{"formula": "AgZnInSe3", "sg": "Cm", "xc": "the study of doping limits (r2SCAN+rVV10, against HSE06's band edges)", "n-type doping limit below the conduction-band bottom [eV]": 0.04, "p-type doping limit above the valence-band top [eV]": 0.09, "higher doping limit [eV]": 0.09}
{"formula": "NaAlP2S6", "sg": "Fdd2", "xc": "the study of doping limits (r2SCAN, against HSE06's band edges)", "n-type doping limit below the conduction-band bottom [eV]": 1.28, "p-type doping limit above the valence-band top [eV]": 0.78}
{"formula": "K2Zn3O4", "sg": "C2/c", "xc": "the study of doping limits (r2SCAN, against HSE06's band edges)", "n-type doping limit below the conduction-band bottom [eV]": -0.37, "p-type doping limit above the valence-band top [eV]": 0.25}
{"formula": "Sr2MgTeO6", "sg": "C2/m", "xc": "the study of doping limits (r2SCAN, against HSE06's band edges)", "n-type doping limit below the conduction-band bottom [eV]": 0.64}
{"formula": "LaTiSbO6", "sg": "P312", "xc": "the study of doping limits (r2SCAN, against HSE06's band edges)", "n-type doping limit below the conduction-band bottom [eV]": 1.19, "p-type doping limit above the valence-band top [eV]": 3.09}
{"formula": "GeSi2O6", "sg": "C2/c", "xc": "the study of doping limits (r2SCAN, against HSE06's band edges)", "n-type doping limit below the conduction-band bottom [eV]": 0.38, "p-type doping limit above the valence-band top [eV]": 0.62}
{"formula": "Ga2GeS", "sg": "I-42d", "xc": "the study of doping limits (r2SCAN, against HSE06's band edges)", "n-type doping limit below the conduction-band bottom [eV]": 0.29, "p-type doping limit above the valence-band top [eV]": 0.21, "higher doping limit [eV]": 0.29}
{"formula": "La3SbN2", "sg": "Pmmn", "xc": "the study of doping limits (r2SCAN, against HSE06's band edges)", "n-type doping limit below the conduction-band bottom [eV]": -1.366, "p-type doping limit above the valence-band top [eV]": -0.41}
{"formula": "Ga4SiC4", "sg": "P63mc", "xc": "the study of doping limits (r2SCAN, against HSE06's band edges)", "n-type doping limit below the conduction-band bottom [eV]": 1.16, "p-type doping limit above the valence-band top [eV]": 1.08}
{"formula": "BaSnTeO6", "sg": "P312", "xc": "the study of doping limits (r2SCAN, against HSE06's band edges)", "n-type doping limit below the conduction-band bottom [eV]": 0.21, "p-type doping limit above the valence-band top [eV]": 1.91}
{"formula": "LaNdTe3", "sg": "Pnma", "xc": "the study of doping limits (r2SCAN+rVV10, against HSE06's band edges)", "n-type doping limit below the conduction-band bottom [eV]": -1.18, "p-type doping limit above the valence-band top [eV]": -0.31, "lower doping limit [eV]": -1.18}
{"formula": "Ca3Ga2Ge4O14 (calcium gallogermanate)", "sg": "C2", "xc": "the study of doping limits (r2SCAN, against HSE06's band edges)", "n-type doping limit below the conduction-band bottom [eV]": 0.95, "p-type doping limit above the valence-band top [eV]": 2.59}
{"formula": "Nd3Si2S8Br", "sg": "C2/c", "xc": "the study of doping limits (r2SCAN, against HSE06's band edges)", "n-type doping limit below the conduction-band bottom [eV]": 0.77, "p-type doping limit above the valence-band top [eV]": 0.72}
{"formula": "4H-silicon carbide", "xc": "the study of doping limits (r2SCAN, against HSE06's band edges)", "n-type doping limit below the conduction-band bottom [eV]": -1.26, "p-type doping limit above the valence-band top [eV]": -0.67, "lower doping limit [eV]": -1.26}
{"formula": "Cu2MgSiS4", "sg": "Pmn21", "xc": "the study of doping limits (r2SCAN+rVV10, against HSE06's band edges)", "n-type doping limit below the conduction-band bottom [eV]": 2.05, "p-type doping limit above the valence-band top [eV]": 0.14}
{"formula": "Sr2GeSe4", "sg": "Ama2", "xc": "the study of doping limits (r2SCAN+rVV10, against HSE06's band edges)", "n-type doping limit below the conduction-band bottom [eV]": 0.77}
{"formula": "Hg3ZnSe4", "sg": "I-42m", "xc": "the study of doping limits (r2SCAN+rVV10, against HSE06's band edges)", "n-type doping limit below the conduction-band bottom [eV]": -0.75, "p-type doping limit above the valence-band top [eV]": -0.24}
{"formula": "Cu2InGaTe4", "sg": "I-4", "xc": "the study of doping limits (r2SCAN+rVV10, against HSE06's band edges)", "n-type doping limit below the conduction-band bottom [eV]": 0.593, "p-type doping limit above the valence-band top [eV]": -0.34}
{"formula": "mullite-type Bi2Al4O9", "xc": "the study of doping limits (r2SCAN, against HSE06's band edges)", "n-type doping limit below the conduction-band bottom [eV]": 0.77, "p-type doping limit above the valence-band top [eV]": 0.60}
{"formula": "MgIn2Te4 (magnesium indium telluride)", "sg": "I-4", "xc": "the study of doping limits (r2SCAN, against HSE06's band edges)", "n-type doping limit below the conduction-band bottom [eV]": 0.36, "p-type doping limit above the valence-band top [eV]": 0.81, "lower doping limit [eV]": 0.36}
{"formula": "TbSbTe3", "sg": "R3m", "xc": "the study of doping limits (r2SCAN+rVV10, against HSE06's band edges)", "n-type doping limit below the conduction-band bottom [eV]": 0.59, "p-type doping limit above the valence-band top [eV]": -0.18, "lower doping limit [eV]": -0.18}
{"formula": "Zn3Te2Se", "sg": "Cc", "xc": "the study of doping limits (r2SCAN, against HSE06's band edges)", "n-type doping limit below the conduction-band bottom [eV]": 0.175, "p-type doping limit above the valence-band top [eV]": -0.50}
{"formula": "Cu2CdGeSeS3", "sg": "Cm", "xc": "the study of doping limits (r2SCAN, against HSE06's band edges)", "n-type doping limit below the conduction-band bottom [eV]": 0.47, "p-type doping limit above the valence-band top [eV]": 0.23}
{"formula": "CaSc2O4 (calcium scandate)", "sg": "Pnma", "xc": "the study of doping limits (r2SCAN, against HSE06's band edges)", "n-type doping limit below the conduction-band bottom [eV]": -0.02, "p-type doping limit above the valence-band top [eV]": 0.65}
{"formula": "Zn4Ta2O9", "sg": "P-3c1", "xc": "the study of doping limits (r2SCAN, against HSE06's band edges)", "n-type doping limit below the conduction-band bottom [eV]": 0.96, "p-type doping limit above the valence-band top [eV]": 1.66}
{"formula": "Sr2NdBiO6", "sg": "P21/c", "xc": "the study of doping limits (r2SCAN, against HSE06's band edges)", "n-type doping limit below the conduction-band bottom [eV]": 0.93, "p-type doping limit above the valence-band top [eV]": 1.68}
{"formula": "forsterite (magnesium orthosilicate)", "sg": "Pnma", "xc": "the study of doping limits (r2SCAN, against HSE06's band edges)", "n-type doping limit below the conduction-band bottom [eV]": 0.65, "p-type doping limit above the valence-band top [eV]": 0.78}
{"formula": "AgMg2GaTe4", "sg": "I-42m", "xc": "the study of doping limits (r2SCAN, against HSE06's band edges)", "n-type doping limit below the conduction-band bottom [eV]": 0.702, "p-type doping limit above the valence-band top [eV]": 0.45}
{"formula": "BaHgGeTe4", "sg": "Ama2", "xc": "the study of doping limits (r2SCAN+rVV10, against HSE06's band edges)", "n-type doping limit below the conduction-band bottom [eV]": -0.27, "p-type doping limit above the valence-band top [eV]": 0.29, "lower doping limit [eV]": -0.27}
{"formula": "Mg2CdSe3", "sg": "Cc", "xc": "the study of doping limits (r2SCAN+rVV10, against HSE06's band edges)", "n-type doping limit below the conduction-band bottom [eV]": -0.30, "p-type doping limit above the valence-band top [eV]": 0.25, "higher doping limit [eV]": 0.25}
{"formula": "CuIn3P2S2", "sg": "P-4m2", "xc": "the study of doping limits (r2SCAN+rVV10, against HSE06's band edges)", "n-type doping limit below the conduction-band bottom [eV]": -0.09, "p-type doping limit above the valence-band top [eV]": 0.41}
{"formula": "K2ZnTe2", "sg": "Ibam", "xc": "the study of doping limits (r2SCAN+rVV10, against HSE06's band edges)", "n-type doping limit below the conduction-band bottom [eV]": 0.71, "p-type doping limit above the valence-band top [eV]": -0.04, "higher doping limit [eV]": 0.71}